Computed values

Q: What does HSE06 give for ZnCu₂SiS₃Se (Ama2, no. 40)?
A: The calculated bandgap energy is 2.11 eV.